r2SCAN run on GaAsO4(101) (#20) finished: surface energy per unit area = 0.82 J/m²
r2SCAN run on Cu8Sn3GeS12(001) (#1) finished: surface energy per unit area = 0.33 J/m²
r2SCAN run on CuMgInTe3(010) (#8) finished: surface energy per unit area = 0.35 J/m²
r2SCAN run on Zr3FeN(131) (#63) finished: surface energy per unit area = 1.96 J/m²
r2SCAN+rVV10 run on TiRh2Cu(110) (#225) finished: surface energy per unit area = 2.36 J/m²
r2SCAN+rVV10 run on SnSiSe2(112) (#26) finished: surface energy per unit area = 0.46 J/m²
r2SCAN run on Ti2AlO(20-21) (#194) finished: surface energy per unit area = 1.69 J/m²
r2SCAN run on Ca2TaMoO6(010) (#11) finished: surface energy per unit area = 1.40 J/m²
r2SCAN run on Mn5Si3-type Y5Si3(0001) finished: surface energy per unit area = 1.21 J/m²
r2SCAN run on Ti4CuN2(130) (#63) finished: surface energy per unit area = 1.94 J/m²
r2SCAN run on famatinite (Cu3SbS4), (111) facet finished: surface energy per unit area = 0.34 J/m²
r2SCAN run on BiMg4Al3Cr4S16(110) (#10) finished: surface energy per unit area = 0.63 J/m²